Simulation summary

* Sc2SeS2 [Immm], holes: HSE06 + spin-orbit coupling (S²σ/τ)_max at T = 300 K 11 ×10¹⁰ W/(m K² s), (S²σ/τ)_max at T = 600 K 33 ×10¹⁰ W/(m K² s), (S²σ/τ)_max at T = 900 K 54 ×10¹⁰ W/(m K² s)
* Na2HgO2 [I4/mmm, #139]: DFT-r2SCAN vibrational free energy at 50 K 45 meV/atom, vibrational free energy at 100 K 42 meV/atom, vibrational free energy at 200 K 26 meV/atom, vibrational free energy at 298 K 1 meV/atom, vibrational free energy at 600 K -116 meV/atom, vibrational free energy at 1000 K -329 meV/atom
* Gd3WO6Cl3 [P63/m], at 600 K: DFT-r2SCAN phonon frequency below which 50% of the heat is carried 51 cm-1, phonon frequency below which 90% of the heat is carried 419 cm-1
* YPS [Pnma, #62], calculated at 600 K: DFT-r2SCAN phonon frequency at 50% of cumulative κ_lat (grain size 100 nm) 91 cm-1, phonon frequency at 90% of cumulative κ_lat (grain size 100 nm) 186 cm-1